DFT results

ReLa₂LiO₆ (P2₁/c, no. 14) was studied in DFT-HSE06, where its calculated E_g equals 1.6 eV. Within RPA, on RPBE's structures, the (010) surface of YPd4Au7 (P-1) is found to have a H adsorption energy (RPA) of -0.48 eV, a RPA adsorption energy of CO of -1.12 eV and an E_ads(H) − E_ads(CO) (RPA) of 0.64 eV. SnBe₈Ge₇As₄P₁₂ (P1, no. 1) was studied in r²SCANh, where its net spin moment equals 0.0 μB per atom. Y₃RuP₄O₁₆ (P1, no. 1) was studied in DFT-r2SCAN, where its ΔE_f equals -2.8 eV atom⁻¹. Within r²SCAN+rVV10, V₅Te₈ (C2/m, no. 12) is found to have a largest atomic magnetic moment of 2.29 μB, a magnetisation μ_0M of 0.00 T, a Fermi-level spin polarization magnitude of 0.00 % and an energy of the lowest non-ferromagnetic order relative to the ferromagnetic state of -15 meV per magnetic atom. In₂Se₅ (C2, no. 5) was studied in r²SCAN+rVV10, where its net spin moment equals 0.0 μB per atom. Within DFT-r2SCAN, the Vac_O⁰ defect in monoclinic BiSrO₃ is found to have a ΔM_tot per vacancy of 0.00 μB. Zn₄Se₃S (R3m, no. 160) was studied in QSGW with the vertex, where its fundamental gap from vertex-corrected quasiparticle self-consistent GW equals 3.05 eV and its minimum direct band gap from QSGW with vertex corrections equals 3.05 eV. Within r²SCAN+rVV10, scheelite-type ZnSrF₄ is found to have a ΔE_f of -3.4 eV atom⁻¹. an In₃Rh₂Er₃(21-30) slab (P-62m, no. 189) was studied in DFT-r2SCAN, where its specific surface energy equals 1.2 J m-2. dichromium carbide (Cr₂C) (Pnnm, no. 58) (spin-restricted) was studied in DFT-r2SCAN, where its bulk modulus B_0 equals 298 GPa. Within HSEsol, Cd₁₆Hg₈Mg₇SrSe₃₂ (P-42m, no. 111) is found to have a cell volume per atom of 28 Å3/atom. Within DFT-r2SCAN, interstitial B in Zr8C4O3 (C2/m) is found to have a binding energy (BE) of one additional B atom of 1.28 eV, an effective volume of one added boron atom of 3.7 Å³ and a net spin moment change of the simulation cell after inserting one boron atom of 0.00 μB. a Ga₅Rh₂(11-1) slab (C2/c, no. 15) was studied in DFT-r2SCAN, where its specific surface energy equals 1.1 J m-2. GaCo₄Se₈ (F-43m, no. 216) was studied in DFT-r2SCAN, where its bulk modulus B_0 equals 71 GPa. Ba11Bi10 (Immm) was studied in r²SCAN+rVV10, where its cell volume per atom equals 41 Å3/atom. Sn₂Zn₂Sb₃P (C2, no. 5) was studied in a fit to the RPA's screening (on r²SCAN's bands), where its inverse screening length equals 1.14 Å⁻¹. a Mn₂NdSi₂(001) slab (I4/mmm, no. 139) was studied in DFT-r2SCAN, where its electron work function equals 2.5 eV. Rh₆Ti₅Ge (P2/m, no. 10) was studied in revTPSS, where its cell volume per atom equals 14 Å3/atom. CuLaSrS₃ (Pnma, no. 62) was studied in HSE06 with spin-orbit coupling, where its E_g,dir − E_g (HSE06+SOC) equals 0.00 eV and its decrease in the HSE06 bandgap on including SOC equals 0.00 eV. Zr3Ta2C5 (R-3m) was studied in r²SCAN+rVV10, where its cell volume per atom equals 12 Å3/atom. The (010) surface of TaNbV2Ni2 (Amm2) (no spin) was studied in DFT-r2SCAN, where its specific surface energy equals 2.8 J m-2. HfSi₂O₆ (C2/c, no. 15) was studied in r²SCAN (on a learned potential's structures, which DFT didn't relax again where its forces were small, with any size correction from that potential's own relaxations), where its E_m (Cu_i, lowest-barrier path) equals 0.45 eV. MoZnSr₂O₆ (P2₁/c, no. 14) was studied in DFT-r2SCAN, where its density equals 5.78 g cm⁻³, its ΔE vs. competing phases equals 2 meV per atom and its cohesive energy (E_coh) equals 5.37 eV atom⁻¹.